Simulation summary

free-standing HfO2 slab (parent phase: polar orthorhombic Pca21, orientation: (001), cation layers: 6), polar axis c, 1×2 cell, with 2 × (OH⁻ added on the positive face and H⁺ added on the negative face), doped with 2 N for O and 1 O vacancy per 52 Å² cell, dopants in the outermost cation layer at the polarization's positive face by PBEsol on r2SCAN+rVV10 geometries (remark: not checked against measurements; includes a lasting rearrangement of the host; sensitive to the arrangement of H) => dopant-induced shift in the vacuum-level step ΔE_vac (P+ surface minus P− surface) 0.12 eV
a free-standing (001) film of 6 cation layers cut from polar orthorhombic (Pca21) ZrO2, polar axis c, 1×2 cell, with 2 × (OH⁻ added on the positive face and H⁺ added on the negative face), doped with 1 Ca for Zr and 1 O vacancy per 53 Å² cell, dopants in the outermost cation layer at the polarization's positive face by r2SCAN on r2SCAN+rVV10 geometries (remark: not checked against measurements; the doped film is only metastable; sensitive to the arrangement of H) => dopant-induced shift in the vacuum-level step ΔE_vac (P+ surface minus P− surface) 0.85 eV
free-standing (-111) slab of monoclinic (P21/c) ZrO2 with 6 cation layers, with 2 H2O taken up on each face, doped with 1 Al for Zr and 1 interstitial H per 44 Å² cell, dopants in the outermost cation layer by r2SCAN+rVV10 (remark: not checked against measurements; sensitive to the arrangement of H) => Δ(E_vac,near − E_vac,far) on doping (faces near to and far from the dopants) -0.45 eV
free-standing ZrO2 slab (parent phase: polar orthorhombic Pca21, orientation: (001), cation layers: 6), polar axis along c, 1×2 supercell (53 Å²) with 2 OH⁻ adsorbed on the positive surface and 2 H⁺ on the negative surface, 1 Be substituting for Zr and 1 oxygen vacancy, dopants in the outermost cation layer of the positive polar surface by r2SCAN+rVV10 (remark: not checked against measurements; includes a lasting rearrangement of the host; sensitive to the arrangement of H) => dopant-induced shift in the vacuum-level step ΔE_vac (P+ surface minus P− surface) 0.20 eV
free-standing (001) slab of monoclinic (P21/c) Hf0.5Zr0.5O2 with 6 cation layers, Hf and Zr in alternate planes, 2×1 cell, bare, doped with 1 N for O and 1 F for O per 53 Å² cell, dopants in the middle layers by r2SCAN+rVV10 (remark: not checked against measurements; its sign can depend on which middle layer the dopants took) => vacuum-level offset relative to its undoped value (high-E_vac face minus low-E_vac face, labelled prior to doping) 0.42 eV
free-standing (-111) slab of monoclinic (P21/c) Hf0.5Zr0.5O2 with 6 cation layers, Hf and Zr in alternate planes, with 2 H2O taken up on each face, doped with 2 La for Hf and 1 O vacancy per 44 Å² cell, dopants in the middle layers by r2SCAN on r2SCAN+rVV10 geometries (remark: not checked against measurements; sensitive to the arrangement of H; its sign can depend on which middle layer the dopants took) => vacuum-level offset relative to its undoped value (high-E_vac face minus low-E_vac face, labelled prior to doping) -0.32 eV
free-standing Hf0.5Zr0.5O2 slab (parent phase: polar orthorhombic Pca21, orientation: (100), cation layers: 6), polar axis c, Hf and Zr in alternate planes, 1×2 cell, bare, doped with 1 Ta for Hf and 1 N for O per 51 Å² cell, dopants in the middle layers by LDA on r2SCAN+rVV10 geometries (remark: not checked against measurements; the doped film is only metastable; its sign can depend on which middle layer the dopants took) => vacuum-level offset relative to its undoped value (high-E_vac face minus low-E_vac face, labelled prior to doping) -0.10 eV
free-standing ZrO2 slab (parent phase: polar orthorhombic Pca21, orientation: (111), cation layers: 6), polarization along c, 1 OH⁻ added on the face P points toward and 1 H⁺ on the face it points away from, 1 Sr replacing Zr with 1 O vacancy per 46 Å² cell, dopants in the first cation layer of the face P points away from by LDA on r2SCAN+rVV10 geometries (remark: not checked against measurements; includes a lasting rearrangement of the host; sensitive to the arrangement of H) => dopant-induced shift in the vacuum-level step ΔE_vac (P+ surface minus P− surface) 0.72 eV
free-standing (-111) slab of monoclinic (P21/c) Hf0.5Zr0.5O2 with 6 cation layers, Hf and Zr in alternate planes, with 2 H2O taken up on each face, doped with 1 Ge for Hf per 44 Å² cell, dopants in the outermost cation layer at the face with the higher vacuum level before doping by r2SCAN+rVV10 (remark: not checked against measurements; includes a lasting rearrangement of the host; sensitive to the arrangement of H) => vacuum-level offset relative to its undoped value (high-E_vac face minus low-E_vac face, labelled prior to doping) -0.43 eV
freestanding ZnO thin film with (0001) orientation and 7 cation layers derived from the wurtzite structure (P63mc), 2×2 cell, with 2 × (OH⁻ added on the positive face and H⁺ added on the negative face), doped with 2 N for O and 1 O vacancy per 36 Å² cell, dopants in the middle layers by r2SCAN+rVV10 (remark: not checked against measurements; unsure, as the film's gap is nearly or fully closed in r2SCAN+rVV10; sensitive to the arrangement of H; its sign can depend on which middle layer the dopants took) => dopant-induced shift in the vacuum-level step ΔE_vac (P+ surface minus P− surface) 0.07 eV
freestanding ZnO thin film with (0001) orientation and 7 cation layers derived from the wurtzite structure (P63mc), 2×2 cell, with 2 × (OH⁻ added on the positive face and H⁺ added on the negative face), doped with 1 Ga for Zn and 1 N for O per 36 Å² cell, dopants in the middle layers by PBEsol on r2SCAN+rVV10 geometries (remark: not checked against measurements; sensitive to the arrangement of H; its sign can depend on which middle layer the dopants took) => dopant-induced shift in the vacuum-level step ΔE_vac (P+ surface minus P− surface) -0.19 eV